Calculated properties

α-cristobalite SiO2(101) with 4.9 single silanols per nm², band of the Si-O stretch of O bonded to Mg and Si (the lower in wavenumber of 2 such; one mode per cell) at the reacting site before the step Mg-O-H* + Hf(NMe2)4 → Mg-O-Hf(NMe2)3* + HNMe2 (earlier: MgCp2 binds at O-H and loses Cp as CpH, then H2O replaces the grafted group's Cp with OH, releasing CpH), 1.6 nm² cell by rev-vdW-DF2 (remark: other bonds also changed, which the equation doesn't show) => ⟨d⟩ of the stretching bonds 1.594 angstrom